r2SCAN+rVV10 run on CrTa4NbB6 (P2/m) finished: E_f = -0.54 eV atom⁻¹
GGA-PBEsol run on NbRu2Ni3Al4 (P4mm) finished: optical reflectance for 589 nm light = 49.64 %, RI at 589 nm = 2.995, absorption index k at 589 nm = 2.798, RI at 193 nm = 1.619, absorption index k at 193 nm = 2.177
HSE run on Sn5OTe4 (R-3m) finished: calculated band gap E_g = 0.00 eV
MACE-MPA-0 (machine-learned potential) run on Mg3Sn2Se2Te3 (C2/m) finished: lowest zone-center optical phonon frequency (negative if imaginary) = -58.40 1/cm
r²SCAN run on ordered Hg0.2Mg0.4Zn0.4Se0.2Te0.8 (Cm), ε_biax = +2% in the (010) plane, all other strains zero finished: m_h* (harmonic average over directions) = 0.240 m0, elastic strain energy = 7.403 meV per atom, direction-averaged in-plane stress σ_ip (positive for tension) = 1.911 GPa
HSE run on Pb3S2Te (P-3m1), 17% unlike-species pairs, P3m1 ordering finished: energy relative to the P-3m1 ordering with 33% unlike pairs = 0.663 meV per atom
SevenNet-0 (machine-learned potential) run on Cu5AgSe (P4/mmm) finished: K_0 = 97 GPa
GGA-PBEsol run on FeCo7 (P4/mmm) finished: density of states within about 0.2 eV of the Fermi energy = 1.058 states/eV per atom, spin polarization around the Fermi energy = -67.49 %, largest on-site spin moment = 2.497 μB, energy per atom referenced to the Fm-3m structure = 1.47 meV per atom